indium aluminum oxide (InAlO3) in Imma, No. 74
functional: vdW-DF
lowest q = 0 optical phonon frequency ν_opt (minus sign if imaginary): 53.33 cm^-1

RhCo2Ni intermetallic in Pmm2, No. 25
functional: PET-OMat-S (machine-learned potential)
lowest q = 0 optical phonon frequency ν_opt (minus sign if imaginary): 126.5 cm^-1

magnesium copper bismuth bromide (MgCuBiBr) in P4/mmm, No. 123
functional: LDA
lowest q = 0 optical phonon frequency ν_opt (minus sign if imaginary): -64.72 cm^-1

PdNiSn2 in Pmn21
functional: MACE-MPA-0 (machine-learned potential)
lowest q = 0 optical phonon frequency ν_opt (minus sign if imaginary): 63.41 cm^-1

MgPbSSe in R3m, No. 160
functional: PBE
lowest q = 0 optical phonon frequency ν_opt (minus sign if imaginary): 66.96 cm^-1

magnesium zinc oxide (MgZnO2) in P3m1, No. 156, +3% biaxial strain in the (11-20) plane, other dimensions held
functional: PBEsol
lowest q = 0 optical phonon frequency ν_opt (minus sign if imaginary): 131.1 cm^-1
mean clamped-ion dielectric constant: 3.912

Na4BN2Cl in P4/mmm, No. 123
functional: PET-MAD-S 1.6 (machine-learned potential)
lowest q = 0 optical phonon frequency ν_opt (minus sign if imaginary): 94.25 cm^-1

InGaAsP in Pmn2_1, No. 31
functional: PBEsol
lowest q = 0 optical phonon frequency ν_opt (minus sign if imaginary): 60.13 cm^-1

yttrium aluminum nitride (YAl3N4) in P3m1, No. 156, on the lattice of ScAl3N4
functional: PBEsol
lowest q = 0 optical phonon frequency ν_opt (minus sign if imaginary): 71.67 cm^-1
mean clamped-ion dielectric constant: 5.769
polarization-averaged long-wavelength refractive index: 2.402
birefringence (ne − no): -0.120

In4PAs3 in P-43m, No. 215, +0.8% uniaxial strain along [111]
functional: GFN1-xTB (tight binding)
lowest q = 0 optical phonon frequency ν_opt (minus sign if imaginary): 19.82 cm^-1

Ni4N (tetranickel nitride) in R-3m, No. 166
functional: SevenNet-0 (machine-learned potential)
lowest q = 0 optical phonon frequency ν_opt (minus sign if imaginary): 79.07 cm^-1

tungsten molybdenum oxide (WMoO6) in Pmma, No. 51
functional: MACE-MPA-0 (machine-learned potential)
lowest q = 0 optical phonon frequency ν_opt (minus sign if imaginary): -225.5 cm^-1